| Formula | System | Theory | Remark | Conduction valley energy at k = 0.33·Z (from Γ) relative to the CBM in the undoped host [eV] | Doped-minus-undoped energy of the conduction valley at 0.33 of the way from Γ to Z relative to the conduction band edge [eV] |
|---|---|---|---|---|---|
| Si3Ge (P-4m2) with Bi on 1.56% of the Ge sites (1.9×10²⁰ cm⁻³) | ordered alloy, periodic array of neutral dopants, at the undoped r2SCAN lattice, no spin-orbit coupling | LAK on r2SCAN geometries | not checked against measurements | 0.156 | 0.034 |